At the PBE+D3(BJ) level, ordered Hg₀.₅Cd₀.₅Se₀.₅Te₀.₅ [#160] shows a bulk modulus of 43 GPa.